First-principles data

CoNiSi4 [P4/mmm], (101) surface, no spin | DFT (PBEsol) | surface formation energy: 1.51 J m⁻²